DFT results

crystal  space group  system  functional  remark  result
t-zirconium dioxide  -  +2% uniaxial strain along [110]  GGA-PBE  -  energy relative to the unstrained cell 5.360 meV/atom; uniaxial stress, positive in tension 7.694 GPa
ferroelectric sodium nitrite  -  +1% biaxial strain in the (010) plane  DFT-LDA  -  energy relative to the unstrained cell 0.489 meV/atom; mean in-plane stress, positive in tension 0.638 GPa
potassium tetrabromoplatinate  P4/mmm, #123  -2% biaxial strain in the (001) plane  LAK  -  energy relative to the unstrained cell 3.565 meV/atom; mean in-plane stress, positive in tension -0.839 GPa
quartz (silicon dioxide)  P3_121, #152  +1.5% biaxial strain in the (0001) plane  non-SCC DFTB (tight binding)  -  energy relative to the unstrained cell 1.294 meV/atom; mean in-plane stress, positive in tension 1.082 GPa
Li3As  P63/mmc  +3% uniaxial strain along [0001], other dimensions held  PET-OMat-S (machine-learned potential)  -  energy relative to the unstrained cell 3.922 meV/atom; uniaxial stress, positive in tension 2.431 GPa
wurtzite zinc sulphide  -  -0.8% biaxial strain in the (0001) plane  Stillinger-Weber (force field)  -  energy relative to the unstrained cell 0.892 meV/atom; mean in-plane stress, positive in tension -0.949 GPa
C15 ZrW2  -  -0.5% biaxial strain in the (110) plane  EAM (force field)  -  energy relative to the unstrained cell 1.095 meV/atom; mean in-plane stress, positive in tension -1.907 GPa
ZnO  F-43m  +0.75% biaxial strain in the (001) plane  PET-MAD-S 1.6+D3(BJ) (machine-learned potential)  -  energy relative to the unstrained cell 0.431 meV/atom; mean in-plane stress, positive in tension 0.705 GPa
B1 lead(II) selenide  -  -1.6% biaxial strain in the (001) plane  PBEsol+SOC  -  energy relative to the unstrained cell 7.262 meV/atom; mean in-plane stress, positive in tension -2.658 GPa
rock-salt strontium telluride  Fm-3m, #225  -1% uniaxial strain along [001]  PW91  -  energy relative to the unstrained cell 0.959 meV/atom; uniaxial stress, positive in tension -0.777 GPa
C11b Ti2Pd  -  +1.5% biaxial strain in the (001) plane  MEAM (force field)  doubtful: it relaxed to a cell whose proportions differ from the given one's by over 8%  energy relative to the unstrained cell 2.899 meV/atom; mean in-plane stress, positive in tension 1.962 GPa
YAlN2  P3m1  +3% biaxial strain in the (0001) plane, other dimensions held  GGA-PBEsol  -  energy relative to the unstrained cell 21.37 meV/atom; mean in-plane stress, positive in tension 7.819 GPa
gallium antimonide-I  -  -3% uniaxial strain along [001], other dimensions held  GGA-PBEsol  -  energy relative to the unstrained cell 7.015 meV/atom; uniaxial stress, positive in tension -2.516 GPa
theta-tantalum mononitride  -  +2.25% uniaxial strain along [1-100], other dimensions held  PET-OMat-S (machine-learned potential)  -  energy relative to the unstrained cell 10.73 meV/atom; uniaxial stress, positive in tension 13.61 GPa
SiGe  P-6m2, #187  -2.4% biaxial strain in the (10-10) plane  r²SCAN  -  energy relative to the unstrained cell 16.88 meV/atom; mean in-plane stress, positive in tension -5.340 GPa
MgZnO2  P4/mmm, #123  +4.5% shear strain between [001] and [100]  AM05+U  -  energy relative to the unstrained cell 7.224 meV/atom; shear stress 5.562 GPa
B1 barium sulphide  -  -1% biaxial strain in the (001) plane  PET-OMAD-S (machine-learned potential)  -  energy relative to the unstrained cell 2.265 meV/atom; mean in-plane stress, positive in tension -1.168 GPa
MgO  Fm-3m  -0.8% uniaxial strain along [001]  rigid-ion Morse (force field)  -  energy relative to the unstrained cell 0.473 meV/atom; uniaxial stress, positive in tension -2.016 GPa
orthorhombic silicon disulfide  Ibam, #72  +3.6% uniaxial strain along [100], other dimensions held  PBE+D3(BJ)  -  energy relative to the unstrained cell 0.832 meV/atom; uniaxial stress, positive in tension 0.490 GPa
delafossite silver indium oxide  -  +3.6% biaxial strain in the (0001) plane  PET-MAD-S 1.6 (machine-learned potential)  -  energy relative to the unstrained cell 21.56 meV/atom; mean in-plane stress, positive in tension 6.159 GPa
antifluorite magnesium stannide  Fm-3m, #225  +3% biaxial strain in the (001) plane, other dimensions held  PET-MAD-S 1.6 (machine-learned potential)  -  energy relative to the unstrained cell 14.83 meV/atom; mean in-plane stress, positive in tension 2.892 GPa
zinc telluride  F-43m, #216  -0.5% biaxial strain in the (110) plane  bond-order (force field)  -  energy relative to the unstrained cell 0.393 meV/atom; mean in-plane stress, positive in tension -0.462 GPa
titanium  Fm-3m, #225  -0.8% biaxial strain in the (111) plane  GFN1-xTB (tight binding)  -  energy relative to the unstrained cell 1.097 meV/atom; mean in-plane stress, positive in tension -2.088 GPa
cooperite (platinum monosulfide)  -  +3% uniaxial strain along [001], other dimensions held  DFT-LDA  -  energy relative to the unstrained cell 16.85 meV/atom; uniaxial stress, positive in tension 9.659 GPa